First-principles data

r²SCAN gives Mg2Ag8Al (Immm) a CIELAB lightness L* of 93, a CIELAB a* (+ red, − green) of -2, a b* of 13 and a C*_ab of 14. r²SCAN predicts that the 193Ir Mössbauer spectrum of La4IrIn2 (C2/m) has an Ir IS vs. Ir metal of 3.32 mm/s. r²SCAN predicts that Ni5PdGa2 (Pbam) has a number of 4p electrons per gallium atom in filled states of 2.4 and an occupied Ga 4p band center relative to the Fermi level of -4.27 eV. r²SCAN+rVV10 predicts that Rb2Cd2TeSe2 (C2/m) has an EFG tensor eigenvalue V_zz for Rb of 4.93 ×10²¹ V/m², an EFG asymmetry parameter η at the Rb site of 0.33, a Rb NQCC (absolute value) of 15.9 MHz, a highest nuclear quadrupole resonance frequency of rubidium of 8.10 MHz, an EFG tensor eigenvalue V_zz for Cd of 3.34 ×10²¹ V/m² and an EFG asymmetry parameter η at the Cd site of 0.09.